Computed values

According to r²SCAN, the SrFe$_2$NAs(100) surface in #63 (5.8 Å thick film) (remark: doubtful) has a work function of 3.72 eV.